At the r²SCAN+rVV10 level, amorphous Ge10P5Se78Te7 (remark: a learned potential made the glass; this method failed its lab check; its conductivities tend to be low) shows a vibrational thermal conductivity at 100 K in the Allen–Feldman model of 0.118 W m-1 K-1, a vibrational thermal conductivity at 150 K in the Allen–Feldman model of 0.123 W m-1 K-1, a vibrational thermal conductivity at 200 K in the Allen–Feldman model of 0.126 W m-1 K-1, a vibrational thermal conductivity at 250 K in the Allen–Feldman model of 0.127 W m-1 K-1, a vibrational thermal conductivity at 400 K in the Allen–Feldman model of 0.128 W m-1 K-1 and a vibrational thermal conductivity at 500 K in the Allen–Feldman model of 0.128 W m-1 K-1.

According to r²SCAN+rVV10, a-Zr$_{0.83}$Si$_{0.17}$O$_x$ (remark: a learned potential made the glass; this method failed its lab check; its conductivities tend to be low) has a vibrational thermal conductivity at 600 K in the Allen–Feldman model of 1.14 W m-1 K-1.

According to r²SCAN+rVV10, a-Te$_{0.49}$Se$_{0.35}$Si$_{0.1}$Ge$_{0.06}$ (remark: a learned potential made the glass; the alloy has partly unmixed; this method failed its lab check; its conductivities tend to be low) has a vibrational thermal conductivity at 100 K in the Allen–Feldman model of 0.114 W m-1 K-1, a vibrational thermal conductivity at 150 K in the Allen–Feldman model of 0.118 W m-1 K-1, a vibrational thermal conductivity at 200 K in the Allen–Feldman model of 0.120 W m-1 K-1, a vibrational thermal conductivity at 250 K in the Allen–Feldman model of 0.121 W m-1 K-1, a vibrational thermal conductivity at 400 K in the Allen–Feldman model of 0.122 W m-1 K-1 and a vibrational thermal conductivity at 500 K in the Allen–Feldman model of 0.122 W m-1 K-1.

According to r²SCAN+rVV10, amorphous lanthanum zirconium oxynitride (Zr/(La+Zr) = 0.5, N/(N+O) = 0.25) (remark: a learned potential made the glass; this method failed its lab check; its conductivities tend to be low) has a vibrational thermal conductivity at 600 K in the Allen–Feldman model of 0.875 W m-1 K-1.